Calculations on an antiparallel MoSe$_2$-on-WSe$_2$ heterobilayer with AbA CbC stacking (site labels in bottom-up order, uppercase anions, strained to be commensurate, applied vertical displacement field given as D/ε0, D > 0 upward, clamped-ion approximation) with LDA (remark: not checked against measurements) yield an energy relative to AbA BaB stacking at 2 V/nm of 35.96 meV per unit cell.